DFT results

When CrMnP2S6 (C2) (+1% (001) biaxial strain) is calculated with vdW-DF, the density of electronic states g(E) within roughly 0.2 eV on either side of the Fermi level is 0.452 states/eV per atom, the spin polarization P close to the Fermi level is 49.03 %, the largest local spin magnetic moment μ_spin is 4.294 Bohr magnetons, the strain energy is 1.643 meV/atom and the mean in-plane stress (negative in compression) is 1.185 GPa.

We ran RPBE on AsMn2N (P-6m2) and found that its density of electronic states g(E) within roughly 0.2 eV on either side of the Fermi level is 0.790 states/eV per atom, its average v_F is 2.416 10⁵ m/s, its spin polarization P close to the Fermi level is 2.59 % and its largest local spin magnetic moment μ_spin is 1.879 Bohr magnetons.

We ran DFT (PBE) on Al5CoW2 (P4/mmm) (uniaxial strain ε = +1% along [100]) and found that its density of electronic states g(E) within roughly 0.2 eV on either side of the Fermi level is 0.411 states/eV per atom, its spin polarization P close to the Fermi level is -55.08 % and its largest local spin magnetic moment μ_spin is 1.307 Bohr magnetons.

We ran r2SCAN meta-GGA on Si2Sn (P6/mmm) and found that its density of electronic states g(E) within roughly 0.2 eV on either side of the Fermi level is 0.513 states/eV per atom, its average v_F is 10.36 10⁵ m/s and its ΔE (vs. I41/amd phase) is 202.4 meV/atom.

When As3LaSb2 (P-6m2) (+1.5% (10-10) biaxial strain) is calculated with DFT-LDA (remark: doubtful), the density of electronic states g(E) within roughly 0.2 eV on either side of the Fermi level is 0.344 states/eV per atom.

When rock-salt AlP is calculated with DFT (PBE), the density of electronic states g(E) within roughly 0.2 eV on either side of the Fermi level is 0.339 states/eV per atom, the average v_F is 6.496 10⁵ m/s and the total energy per atom referenced to the wurtzite (B4) structure is 283.7 meV/atom.

We ran DFT (PBE) on Ba2O6PbRu (P4/mmm) (uniaxial strain ∥ [100]: +3.6%, transverse dimensions constant) and found that its density of electronic states g(E) within roughly 0.2 eV on either side of the Fermi level is 0.156 states/eV per atom, its spin polarization P close to the Fermi level is -12.12 % and its largest local spin magnetic moment μ_spin is 1.870 Bohr magnetons.

When Re7W (Pmmm) (uniaxial strain ∥ [100]: +3%, transverse dimensions constant) is calculated with DFT (PBEsol), the density of electronic states g(E) within roughly 0.2 eV on either side of the Fermi level is 0.827 states/eV per atom, the strain energy is 24.13 meV/atom and the σ_uniaxial (tensile > 0) is 16.84 GPa.

We ran DFT-LDA on C2TaW (C2/m) (-2.25% (001) biaxial strain) and found that its density of electronic states g(E) within roughly 0.2 eV on either side of the Fermi level is 0.352 states/eV per atom, its strain energy is 25.71 meV/atom and its mean in-plane stress (negative in compression) is -17.74 GPa.

We ran r2SCAN meta-GGA on Ge2TaTi (P4/mmm) and found that its density of electronic states g(E) within roughly 0.2 eV on either side of the Fermi level is 0.693 states/eV per atom and its average v_F is 4.033 10⁵ m/s.

We ran DFT (PBE) on L12 MgAg3 (Pm-3m) and found that its density of electronic states g(E) within roughly 0.2 eV on either side of the Fermi level is 0.291 states/eV per atom, its average v_F is 12.76 10⁵ m/s, its isotropic shear modulus μ (Hill approximation) is 28.73 GPa, its Hill-averaged Young's modulus is 76.81 GPa, its elastic stiffness coefficient c11 is 98.59 GPa and its elastic stiffness coefficient c12 is 68.45 GPa.

We ran DFT (PBE) on N3TiZr2 (P-3m1) and found that its density of electronic states g(E) within roughly 0.2 eV on either side of the Fermi level is 0.357 states/eV per atom.

When tetragonal LaC2 (I4/mmm) (at 4 GPa) is calculated with r2SCAN+D4, the density of electronic states g(E) within roughly 0.2 eV on either side of the Fermi level is 0.311 states/eV per atom and the average v_F is 7.812 10⁵ m/s.

We ran rev-vdW-DF2 on FeB-type HfSi (Pnma) and found that its density of electronic states g(E) within roughly 0.2 eV on either side of the Fermi level is 0.221 states/eV per atom.

When V4GeSn3 (Cm) is calculated with DFT (PBEsol), the density of electronic states g(E) within roughly 0.2 eV on either side of the Fermi level is 0.923 states/eV per atom.

When rock-salt NZr (Fm-3m) (+3% (001) biaxial strain, out-of-plane dimension fixed) is calculated with SCAN, the density of electronic states g(E) within roughly 0.2 eV on either side of the Fermi level is 0.341 states/eV per atom, the average v_F is 9.903 10⁵ m/s, the strain energy is 42.68 meV/atom and the mean in-plane stress (negative in compression) is 16.87 GPa.

We ran DFT (PBE) on Al2Si2Y (P-3m1) and found that its density of electronic states g(E) within roughly 0.2 eV on either side of the Fermi level is 0.324 states/eV per atom.

We ran AM05 on ordered AuCl0.5Br0.5 (Amm2) (remark: doubtful: it relaxed to a cell whose proportions differ from the given one's by over 8%) and found that its density of electronic states g(E) within roughly 0.2 eV on either side of the Fermi level is 0.156 states/eV per atom and its average v_F is 4.067 10⁵ m/s.

When BCOs (P-6m2) (cell parameters taken from CoBC) is calculated with DFT (PBE), the density of electronic states g(E) within roughly 0.2 eV on either side of the Fermi level is 0.728 states/eV per atom and the average v_F is 4.471 10⁵ m/s.

We ran r2SCAN meta-GGA on N2NbZr (R-3m) and found that its density of electronic states g(E) within roughly 0.2 eV on either side of the Fermi level is 0.352 states/eV per atom and its average v_F is 8.409 10⁵ m/s.

When NSr2 (R-3m) is calculated with DFT-LDA, the density of electronic states g(E) within roughly 0.2 eV on either side of the Fermi level is 0.298 states/eV per atom and the average v_F is 4.971 10⁵ m/s.

We ran r2SCAN+rVV10 on CdPbSSe (Amm2) and found that its density of electronic states g(E) within roughly 0.2 eV on either side of the Fermi level is 0.079 states/eV per atom.

When Al2CoRu (P4/mmm) (uniaxial strain ε = -1% along [110]) is calculated with DFT (PBEsol), the density of electronic states g(E) within roughly 0.2 eV on either side of the Fermi level is 0.601 states/eV per atom, the average v_F is 4.006 10⁵ m/s, the strain energy is 1.094 meV/atom and the σ_uniaxial (tensile > 0) is -2.677 GPa.

When S2Se2TaW (P-6m2) is calculated with PBE+D3(BJ), the density of electronic states g(E) within roughly 0.2 eV on either side of the Fermi level is 0.453 states/eV per atom.

We ran DFT (PBEsol) on GePb (F-43m) and found that its density of electronic states g(E) within roughly 0.2 eV on either side of the Fermi level is 0.199 states/eV per atom and its average v_F is 8.115 10⁵ m/s.

When As2GeZn (P-4m2) is calculated with DFT (PBEsol) (remark: doubtful), the density of electronic states g(E) within roughly 0.2 eV on either side of the Fermi level is 0.056 states/eV per atom.

When GdSi4Y (I-4m2) (strained +3.38% in shear between [001] and [100]) is calculated with r2SCAN+rVV10, the density of electronic states g(E) within roughly 0.2 eV on either side of the Fermi level is 0.389 states/eV per atom, the spin polarization P close to the Fermi level is -1.06 % and the largest local spin magnetic moment μ_spin is 6.791 Bohr magnetons.

We ran r2SCAN meta-GGA on Ta3NiSi4 (Pm) and found that its density of electronic states g(E) within roughly 0.2 eV on either side of the Fermi level is 0.409 states/eV per atom.

When MgAg2 (Immm) (-0.75% uniaxial strain along [001]) is calculated with r2SCAN meta-GGA, the density of electronic states g(E) within roughly 0.2 eV on either side of the Fermi level is 0.286 states/eV per atom, the average v_F is 12.96 10⁵ m/s, the strain energy is 0.079 meV/atom and the σ_uniaxial (tensile > 0) is -0.360 GPa.

When Cr2HF (P-4m2) (at 6 GPa) is calculated with DFT-LDA (remark: not the ground state), the density of electronic states g(E) within roughly 0.2 eV on either side of the Fermi level is 1.145 states/eV per atom and the largest local spin magnetic moment μ_spin is 0.000 Bohr magnetons.

We ran DFT (PBE) on In3Pd (Pm-3m) (cell parameters taken from PdCd3) (remark: doubtful) and found that its density of electronic states g(E) within roughly 0.2 eV on either side of the Fermi level is 0.306 states/eV per atom.

When AsCdClMn (P-6m2) is calculated with LAK (remark: doubtful), the density of electronic states g(E) within roughly 0.2 eV on either side of the Fermi level is 0.016 states/eV per atom.